## gaseous MoO(NMe2)⁻, triplet, anion of: (dimethylamido)oxomolybdenum
ωB97X-D3(BJ) results
Mo Hirshfeld charge: -0.10 e
O Hirshfeld charge: -0.51 e
sum of Hirshfeld atomic charges in the dimethylamido ligand: -0.39 e
Hirshfeld spin on Mo: 1.98
Hirshfeld spin on O: -0.01
sum of Hirshfeld atomic spin populations over the dimethylamido ligand: 0.03

## initially bare Ag(111), after adsorbing 6.9 Cl per nm², 0.86 nm² cell
r²SCAN+rVV10 results
⟨q_Bader⟩, added Cl, CN_Ag = 2: -0.48 e
average Cl–Ag distance for added Cl with 2 bonded Ag neighbours: 2.501 Å

## bare (111)-oriented rhodium surface, C atom (bonded to 3 H and Si; C-Si 1.86 Å; one of 5 alike) of intact adsorbed SiMe3(NHSiMe3), surface concentration Γ = 1.01 nm⁻²
r²SCAN+rVV10 results
remark: at best metastable, as a reacted form is lower
d_min(C–H): 1.09 Å
longest C-H bond distance: 1.10 Å
vertical distance above the highest heavy atom of the adsorbate-free surface: 3.8 Å

## (1̄11)-oriented monoclinic HfO₂ after surface hydroxylation (2.3 × 10¹⁴ terminal and 2.3 × 10¹⁴ bridging OH groups/cm²), Hf atom (in C6H16HfN2; bonded to 2 N, and to 3 O of the surface) of the adsorbed product of the step O-H* + O-Hf(NEtMe)3* → (O)2Hf(NEtMe)2* + HNEtMe (earlier: Hf(NEtMe)4 binds at O-H and loses NEtMe as HNEtMe), surface concentration Γ = 0.76 nm⁻²
PBEsol ΔSCF on r²SCAN+rVV10 geometries results
remark: its lab check passed, but had no case like this; its calibration, in a metal, may not carry over; the product may have lower forms; less sure for a transition metal in a compound
Hf 4f7/2 binding energy (referenced to the vacuum level of the adsorbate-free surface, calibrated to one measured line): 20.26 eV